First-principles data

* AuInSe2 (I-42m), (103) surface, terminated by Se over In, from the bulk band edges: r²SCAN+rVV10 electron affinity 4.23 eV
* Y2(CN2)3 (R-3c), Ca(Y): r²SCAN with HSE06 band edges (remark: further charges may be stable) N_unpaired (q = 0) 1, N_unpaired (q = -1) 0.00